{"compound": "the gas-phase reaction GaHI2 → GaI2 + H", "method": "a collision-limit estimate on CCSD(T)//PBE0-D3(BJ)", "remark": "not checked against measurements", "log10 of an upper bound on the high-pressure rate constant in s⁻¹ at 200 °C": -17.1, "log10 of an upper bound on the high-pressure rate constant in s⁻¹ at 300 °C": -11.2, "log10 of an upper bound on the high-pressure rate constant in s⁻¹ at 400 °C": -7.1}
{"compound": "gas-phase reaction Co(CO)3(NO) → Co(CO)2(NO) + CO", "method": "a collision-limit estimate on ωB97M(2)//PBE0-D3(BJ)", "remark": "not checked against measurements; the functionals disagree widely; far from the other functionals", "log10 of an upper bound on the high-pressure rate constant in s⁻¹ at 200 °C": -10.7, "log10 of an upper bound on the high-pressure rate constant in s⁻¹ at 300 °C": -5.6, "log10 of an upper bound on the high-pressure rate constant in s⁻¹ at 400 °C": -2.0}
{"compound": "gas-phase reaction SiH3(CH2SiMe3) → SiH3 + CH2SiMe3", "method": "a collision-limit estimate on ωB97M-V//PBE0-D3(BJ)", "remark": "not checked against measurements", "log10 of an upper bound on the high-pressure rate constant in s⁻¹ at 200 °C": -22.1, "log10 of an upper bound on the high-pressure rate constant in s⁻¹ at 300 °C": -14.9, "log10 of an upper bound on the high-pressure rate constant in s⁻¹ at 400 °C": -9.8}
{"compound": "gas-phase reaction InH2Me → InH2 + Me", "method": "a collision-limit estimate on CCSD(T)//PBE0-D3(BJ)", "remark": "not checked against measurements", "log10 of an upper bound on the high-pressure rate constant in s⁻¹ at 200 °C": -12.3, "log10 of an upper bound on the high-pressure rate constant in s⁻¹ at 300 °C": -7.1, "log10 of an upper bound on the high-pressure rate constant in s⁻¹ at 400 °C": -3.5}